Calculated properties

1. trigonal Sn₆CuAu₅ (P3̄m1): PET-OMAD-S (machine-learned potential) softest optical mode frequency at q = 0 (negative if unstable) 29.84 1/cm
2. orthorhombic AlGa₂As₂Sb (Pmn2₁): DFT-PBEsol softest optical mode frequency at q = 0 (negative if unstable) 44.50 1/cm
3. monoclinic Al₆NbTa (C2/m): DFT-PBE softest optical mode frequency at q = 0 (negative if unstable) 141.8 1/cm
4. monoclinic InScN₂ (C2/m): PET-MAD-S 1.6 (machine-learned potential) softest optical mode frequency at q = 0 (negative if unstable) 130.7 1/cm
5. In4GaP5 (R3m): SevenNet-0+D3(BJ) (machine-learned potential) softest optical mode frequency at q = 0 (negative if unstable) 39.22 1/cm
6. NbNiAl2 (I-4m2): DFT-PBEsol softest optical mode frequency at q = 0 (negative if unstable) 130.9 1/cm
7. monoclinic BiGaRu₂ (P2₁): PET-OMat-S (machine-learned potential) softest optical mode frequency at q = 0 (negative if unstable) 60.91 1/cm
8. orthorhombic Ga₅P₂As₃ (Imm2): DFT-PBEsol softest optical mode frequency at q = 0 (negative if unstable) 61.72 1/cm
9. Zr2N2ClBr (R3m): DFT (LDA) softest optical mode frequency at q = 0 (negative if unstable) 100.3 1/cm
10. monoclinic TiHfS₄ (Pc): PET-OMat-S (machine-learned potential) softest optical mode frequency at q = 0 (negative if unstable) 77.59 1/cm
11. cubic AlCuCo (F4̄3m): DFT-PBE softest optical mode frequency at q = 0 (negative if unstable) 204.0 1/cm
12. Hf3CN2 (P-3m1): DFT-PBE softest optical mode frequency at q = 0 (negative if unstable) 99.22 1/cm
13. tetragonal NbTiCN (P4/mmm): PET-OMat-S (machine-learned potential) softest optical mode frequency at q = 0 (negative if unstable) 215.3 1/cm
14. orthorhombic WTa₂CN₂ (Amm2): DFT-PBEsol softest optical mode frequency at q = 0 (negative if unstable) 184.8 1/cm
15. rhombohedral AlScLa₂O₆ (R3̄): DFT-PBE softest optical mode frequency at q = 0 (negative if unstable) 25.34 1/cm, average high-frequency dielectric constant 4.911
16. monoclinic Cu₃InO₂ (P2): DFT-PBEsol softest optical mode frequency at q = 0 (negative if unstable) -51.21 1/cm